With DFT (PBEsol), we obtain for neutral interstitial O (O$_{i}$) in Y$_{6}$In$_{2}$CO (Fm-3m) (30-atom supercell, referenced to the pure elements) a formation energy E$_{f}$ of -3.93 eV.